- H-terminated Ge(001)-(2×1) except at the reaction site, reaction SiH3CH3(g) → SiH3* + CH3* (dissociative adsorption; SiH3 goes to the Sn atom and CH3 to the Ge atom) at the two atoms of one dimer (bare Ge and bare Sn), surface supercell of 2.56 nm²: r²SCAN+rVV10 (remark: the saddle covers only part of the step) Si-Sn distance at the transition state (a bond that the reaction forms) 3.50 Å, C-Ge distance at the transition state (a bond that the reaction forms) 2.26 Å, Si-C distance at the transition state (a bond that the reaction breaks) 2.28 Å, lower bound on the transition state's imaginary frequency 270 cm-1